crystal & space group & system & expt. & method & remark & result \\
\hline
HfMn4P2 & P42/mnm, no. 136 & - & - & PET-OMat-S (machine-learned potential) & - & formation enthalpy -0.8 eV atom⁻¹ \\
NaClF2 & R-3m, no. 166 & (10-10) face, 8.6 Å slab & - & DFT-PBEsol & - & electron affinity (EA) 4.9 eV \\
Zr4N5 & C2/m, no. 12 & - & - & DFT-HSE06 & - & theoretical E_gap 0.0 eV \\
Au5Ag4In6 & Cm, no. 8 & Zn dopant on an In site (site 1 of 6), 1/18 substitution & - & DFT-HSE06 & - & ΔE_sub 0.5 eV \\
Hf2TiVO8 & Pmmm & - & - & DFT-r2SCAN & - & average DOS within approximately ±0.4 eV of the Fermi level 0.068 states/eV per atom; degree of spin polarisation around E_F 99.75 %; maximum atom-resolved spin moment 0.833 μB \\
Mg6Bi2N & Fm-3m, no. 225 & - & - & PET-MAD-S 1.6 (machine-learned potential) & - & formation enthalpy -0.4 eV atom⁻¹ \\
Sc5GeS5 & C2/m, no. 12 & - & - & DFT-PBEsol & - & average DOS within approximately ±0.4 eV of the Fermi level 0.213 states/eV per atom; G_Hill 57.36 GPa; VRH Young's modulus 140.2 GPa; maximum zone-centre vibrational frequency of the computational cell 320.4 1/cm; Poisson's ratio (Voigt–Reuss–Hill average) 0.222; polycrystalline P-wave velocity 6.661 km s⁻¹ \\
lanthanum lutetium oxide & P3m1, no. 156 & (11-20) face, 3.7 Å slab & - & DFT-r2SCAN & - & electron affinity (EA) 1.3 eV \\
CuAsSe2 & Pnma, no. 62 & two-dimensional (2D) nanosheet, 1 layer thick & - & HSE06+D3(BJ) & - & electron affinity (EA) 4.4 eV \\
gallium monophosphide & P42/mnm, no. 136 & (001) face, 3.8 Å slab & GaP (zinc-blende, F-43m): surface energy 1.9 J/m² ((110) face) & SCAN+rVV10 & doubtful: it includes the strain energy of another functional's geometry & surface energy 0.8 J m⁻² \\
BaSrW2O8 & I-4m2, no. 119 & (100) face, 3.9 Å slab & - & DFT-PBEsol & - & ionization potential (IP) 7.1 eV \\
copper germanium telluride & - & film, in (010) orientation,, around 13 Å in thickness & - & HSEsol & - & theoretical E_gap 0.0 eV \\
Sc3RhGa2 & P4/mmm, no. 123 & - & - & DFT-r2SCAN & - & formation enthalpy -0.8 eV atom⁻¹ \\
PdNi3B2 & Fmm2, no. 42 & - & - & DFT-PBEsol & without LO-TO splitting & highest phonon wavenumber at q = 0 (without LO–TO splitting) 497 1/cm \\
AuAg4 & I4/mmm, no. 139 & - & - & EAM (force field) & - & single-crystal elastic constant C44 47.12 GPa; Poisson's ratio (Voigt–Reuss–Hill average) 0.368; polycrystalline P-wave velocity 3.514 km s⁻¹; polycrystalline shear wave velocity 1.608 km s⁻¹; Debye temperature (elastic) 210.0 K \\
MgCoCrS4 & Imma & neutral Cr-on-Co antisite, 28-atom cell, from the pure elements & - & DFT-HSE06 & doubtful: it includes the strain energy of another functional's geometry & formation enthalpy -1.4 eV \\
In3Ga3Al2Sb8 & Cm & neutral F interstitial, 48-atom cell, from the pure elements & - & r²SCAN+D4+SOC & doubtful: it includes the strain energy of another functional's geometry & formation enthalpy -2.7 eV \\
CaPtAuAl2 & P4/nmm, no. 129 & (100) face, 4.3 Å slab & - & PET-OMAD-S (machine-learned potential) & - & surface energy 1.0 J m⁻² \\
LaMnSiN & P4/nmm & neutral B interstitial, 32-atom cell, from the pure elements & - & DFT-PBEsol & - & formation enthalpy -0.1 eV \\
Ti5N & C2/c & - & - & MACE-MPA-0 (machine-learned potential) & - & volume 15 Å3/atom \\
CoNiSi & Pnma, no. 62 & (001) face, 7.0 Å slab & - & MACE-MPA-0 (machine-learned potential) & - & surface energy 2.3 J m⁻² \\
BaIr2Sn2 & - & (010) film, about 12 Å thick (on the ordered crystal's own axes), with Ge for the outermost Sn & - & DFT-HSE06 & - & average DOS within approximately ±0.2 eV of the Fermi level 0.352 states/eV per atom \\
ScPd2Cu & P4/mmm, no. 123 & Zn dopant on a Pd site, 1/16 substitution & - & DFT-r2SCAN & - & a-axis length 4.002 Å; unit-cell parameter c 3.755 Å; doped-site bond distance d_avg, averaged over the 12 nearest neighbours 2.770 Å; ΔV/V (per-atom volumes) 0.603 % \\
Sr2ScRuO6 & R-3, no. 148 & neutral interstitial Li atom, supercell of 30 atoms & - & DFT-PBEsol & not the ground state & average DOS within approximately ±0.4 eV of the Fermi level 0.238 states/eV per atom; degree of spin polarisation around E_F -29.33 %; net magnetic moment of the simulation cell (spin only) 7.987 μB; maximum atom-resolved spin moment 1.476 μB \\